Calculated properties

r²SCAN gives an O atom (bonded to 2 In, 1 Ga and 1 Zn; to 1 In, 1 Ga and 1 Zn without the defect; 3.95 Å from the defect) at an O vacancy holding one H (charge -1; as H on metal; the missing O was bonded to 1 Ga and 2 Zn; nearest metals Ga at 1.8 Å, Zn at 2.1 Å, Zn at 2.6 Å, In at 2.9 Å and Ga at 3.1 Å) in amorphous InGaZnO4 of low density (5.53 g/cm³) (remark: such values missed their lab check; a learned potential made the glass; the structure isn't a minimum in HSE06; it may ionize in a larger cell; metals trap two of the electrons, and in HSE06 such forms are almost never as stable as charge +1; includes a lasting rearrangement of the glass) an electric quadrupole coupling constant C_Q of the O-17 nucleus of 3.74 MHz and an electric field gradient asymmetry parameter of 0.27.